Calculated properties

- Y2PtZrO6 (Cm): HSE06 hybrid DFT calculated band gap 3.25 eV
- moissanite-6H (SiC): r2SCAN meta-GGA energy of formation -0.30 eV per atom [observed: formation enthalpy = -65.2 kJ/mol (6H, 298 K)]
- Fr2Te (Fm-3m, #225), (111) facet: r2SCAN meta-GGA ionization potential 3.02 eV
- AgNbO4 (P-1, #2): r2SCAN meta-GGA volume 13.7 Å³ per atom
- Al3Si (Pm-3m): r2SCAN meta-GGA volume 15.3 Å³ per atom
- CsMoO3F (I-42m, #121): HSE06 with spin-orbit coupling excess of the least direct gap over the band gap by HSE06 with spin-orbit coupling 0.00 eV, narrowing of HSE06's band gap by spin-orbit coupling 0.00 eV
- MgSiAs2 (Pna21, #33): r2SCAN+rVV10 volume 23.3 Å³ per atom
- KTmAgO2 (P21/m, #11): r2SCAN meta-GGA energy of formation -2.44 eV per atom
- TbSn3Bi5 (P3m1, #156): r2SCAN+rVV10 (remark: 4f moments left out) net moment 0.00 μB per atom
- ZnSnSb2 (Pmma, #51), (001) facet: r2SCAN+rVV10 work function 4.66 eV
- Ba2CuCoN2 (P2/c, #13): r2SCAN meta-GGA net moment 0.00 μB per atom
- Bi3InIr4O14 (R-3m, #166): r2SCAN meta-GGA energy of formation -1.18 eV per atom